SiICH₂CHCH₂ on the silicon-terminated PtSi(011) surface, Miller index referred to axes b < a < c by r2SCAN+rVV10//rev-vdW-DF2 (remark: the same calculation in rev-vdW-DF2 missed its lab check) → formation energy w.r.t. CH₄(g) + SiH₄(g) + HI(g) + H₂(g) 0.20 eV